{"compound": "ZnSiO3", "space_group": "Ibam", "method": "HSE06", "theoretical widest gap near the Fermi level [eV]": 5.389, "theoretical gap between filled and empty levels [eV]": 5.389}
{"compound": "YIrZn(100) surface", "space_group": "Cmcm", "system": "4.1 Å thick film", "method": "r2SCAN+SOC", "remark": "doubtful: it includes the strain energy of another functional's geometry", "surface energy [J/m²]": 1.5}
{"compound": "TaPd3(001) surface", "space_group": "Pmmn", "system": "9.7 Å thick film", "method": "r2SCAN+SOC", "work function [eV]": 4.8}
{"compound": "BaYBi", "space_group": "I4/mmm", "system": "(001) surface, 9.1 Å film", "method": "HSEsol", "remark": "doubtful: it includes the strain energy of another functional's geometry", "surface energy [J/m²]": 0.3}
{"compound": "Fe2RuNi2Cu", "space_group": "C2", "method": "PBEsol", "energy of formation [eV per atom]": 0.1}
{"compound": "Mn2CoAl", "space_group": "F-43m", "system": "Mg on the Mn site (next to 4 Co and 4 Mn), site fraction 1/16", "method": "r2SCAN+rVV10", "remark": "doubtful: the run may have ended in a false, metastable or unconverged electronic or spin state", "net spin moment of the cell [μB]": 59, "largest spin moment on one atom [μB]": 3.612}
{"compound": "δ1-MoN", "system": "La on the Mo site, 12.5% La doping", "method": "r2SCAN", "density of states within about 0.4 eV of the Fermi level [states/eV per atom]": 0.462}
{"compound": "BaV2O6(010) surface", "space_group": "C2/m", "system": "7.5 Å thick film", "method": "HISS", "remark": "doubtful: it includes the strain energy of another functional's geometry", "surface energy [J/m²]": 0.3}
{"compound": "RbY2TlS4(11-20) surface", "space_group": "P-6m2", "system": "8.0 Å thick film", "method": "r2SCAN", "electron affinity [eV]": 2.0}
{"compound": "Cu2CdSnTe4", "space_group": "I-42m", "system": "Ga substituting for Cd, 1 in 4", "method": "HSE06", "remark": "doubtful: it includes the strain energy of another functional's geometry", "substitution energy [eV]": 0.8}
{"compound": "In2Al4AsPSb4", "space_group": "Cm", "method": "SevenNet-0 (machine-learned potential)", "volume [Å³ per atom]": 29}
{"compound": "VMo2NbO8", "space_group": "Cmmm", "method": "MS1", "remark": "not the ground state", "density of states within about 0.4 eV of the Fermi level [states/eV per atom]": 0.299, "spin polarisation near the Fermi level [%]": 5.38, "largest spin moment on one atom [μB]": 1.703}
{"compound": "Ta3MoW2Al2", "space_group": "I4mm", "method": "PBEsol", "longitudinal speed of sound in a polycrystal [km/s]": 4.823, "transverse speed of sound in a polycrystal [km/s]": 2.398, "elastic Debye temperature [K]": 316.5}
{"compound": "ordered Mo0.5W0.5Ru2Ni2", "space_group": "Amm2", "method": "LDA", "density of states within about 0.4 eV of the Fermi level [states/eV per atom]": 1.244}
{"compound": "MoGe2O6", "space_group": "C2/c", "method": "HSEsol", "theoretical band gap [eV]": 1.6}
{"compound": "RhSb", "system": "film with its surfaces parallel to the (001) planes, ca. 10 Å thick, outermost antimony exchanged for bismuth", "method": "HISS", "theoretical band gap [eV]": 0.0}
{"compound": "ordered Cd0.75Zn0.25Se0.5Te0.5", "space_group": "R3m", "method": "PBEsol+D3(BJ)", "theoretical gap between filled and empty levels [eV]": 0.147}
{"compound": "Sc3AsTe", "space_group": "P2_1/m", "method": "TM", "theoretical band gap [eV]": 0.0}
{"compound": "TiPdP(001) surface", "space_group": "Pnma", "system": "10.9 Å thick film", "method": "r2SCAN", "density of states within about 0.2 eV of the Fermi level [states/eV per atom]": 0.830}
{"compound": "Zn3Al", "space_group": "I4/mmm", "system": "neutral Zn vacancy (site 1 of 2), simulation box of 32 atoms", "method": "r2SCAN", "density of states within about 0.4 eV of the Fermi level [states/eV per atom]": 0.301}
{"compound": "ordered In0.8Al0.2P0.2Sb0.8", "space_group": "Cm", "system": "neutral interstitial Cu atom, vs. pure elements, 30 atoms/cell", "method": "vdW-DF3-opt2", "remark": "doubtful: it includes the strain energy of another functional's geometry", "defect formation energy [eV]": 1.4}
{"compound": "CaY2ZrP4", "space_group": "P2/m", "system": "Ti on the Y site (site 2 of 2), site fraction 1/8", "method": "AM05", "density of states within about 0.4 eV of the Fermi level [states/eV per atom]": 0.190}
{"compound": "LaNiBN", "space_group": "P4/nmm", "method": "WC", "remark": "doubtful: it includes the strain energy of another functional's geometry", "energy of formation [eV per atom]": -1.1}
{"compound": "Pd3Ni(100) surface", "space_group": "I4/mmm", "system": "3.8 Å thick film", "method": "PBEsol+SOC", "surface energy [J/m²]": 1.9}